Simulation summary

With PBEsol, we obtain for Li3PTe2S2 (#7) an average distance from the Li site to its first coordination shell of 2.639 Å. Calculations on Li2GeO3 (#9) with r²SCAN yield an average distance from the Li site to its first coordination shell of 1.920 Å.